r²SCAN gives a neutral Sc vacancy (next to 6 N) in SnSc3CN (space group P-3m1) (supercell size: 36 atoms, reference: pure elements) (remark: doubtful) a defect formation enthalpy ΔH_f of 4.05 eV.